Calculated properties

| compound | space group | case | theory | remark | result |
|---|---|---|---|---|---|
| β-trisilicon tetranitride | P63/m, no. 176 | carbon interstitial defect (C_i), charge +4, Cs symmetry, local vibrational mode: the highest of 2, mainly a stretch of N-C | DFT (r2SCAN) | - | harmonic vibrational frequency 1443 cm^-1; vibrational frequency in the harmonic approximation with the defect's C labelled as ¹³C rather than ¹²C 1406 cm^-1; ν̃_harm (¹⁴N → ¹⁵N at an N 1.33 Å from the defect C) 1431 cm^-1 |
| ReGa3 | P42/mnm, no. 136 | crystal structure from r2SCAN | HSE06 + Boltzmann transport with a constant mean free path | the same calculation in r2SCAN missed its lab check | ordinary Hall effect (OHE) coefficient in a weak a-axis magnetic field at 295 K (negative for electrons) 4.60 ×10⁻¹⁰ m³/C; ordinary part of the weak-field Hall coefficient at 295 K for H//c (R_H < 0 if electron-like) -24.7 ×10⁻¹⁰ m³/C; direction-averaged ordinary low-field Hall coefficient R_H at 295 K (negative for electrons) -5.15 ×10⁻¹⁰ m³/C |